crystal	space group	case	theory	remark	result
PtAl2	Fm-3m	fluorite-type structure, under a constant hydrostatic pressure of 4 GPa, in shear on (001) along [110], other stresses relaxed, stress and strain counted from the hydrostatic state	r2SCAN	-	volumetric strain at a shear strain of 1.4% 0.0 %; volumetric strain at a shear strain of 3.5% 0.0 %; volumetric strain at a shear strain of 7% -0.1 %
Si replacing Al near the interface of an amorphous Al2O3 layer on amorphous SiO2	-	4.9 Å into the amorphous Al2O3 from interface 2, at a site bonded to 5 O, Fermi level at the VBM of amorphous Al2O3, against Si and fcc Al	HSE06	one site in one model; a hybrid's energy for a metal is a doubtful reference; not checked against measurements	ΔEf, charge state +3 -2.13 eV; ΔEf, charge state +2 -1.70 eV
gaseous CuH(hfac)	-	name: (hexafluoroacetylacetonato)hydridocopper	binary-encounter-Bethe (BEB) theory on G0W0 levels//ωB97X-D3(BJ)	not checked against measurements	electron collisional ionisation rate coefficient in a Maxwellian plasma with kT_e = 2 eV 1.8e-16 m³/s; electron collisional ionisation rate coefficient in a Maxwellian plasma with kT_e = 3 eV 1.8e-15 m³/s; electron collisional ionisation rate coefficient in a Maxwellian plasma with kT_e = 5 eV 1.5e-14 m³/s; electron collisional ionisation rate coefficient in a Maxwellian plasma with kT_e = 10 eV 9.8e-14 m³/s
In-Zn-O in the amorphous phase (In:Zn at. ratio 2:1)	-	O atom (bonded to 1 In and 3 Zn; 3.43 Å from the defect) at interstitial H (charge -1; as H on metal; nearest metals In at 2.0 Å, In at 2.1 Å, In at 2.8 Å, In at 3.0 Å and Zn at 3.0 Å)	HSE06 on r2SCAN geometries	such values missed their lab check; a learned potential made the glass; usually not the lowest form at this charge; includes a lasting rearrangement of the glass	¹⁷O NMR quadrupolar coupling parameter C_Q 2.60 MHz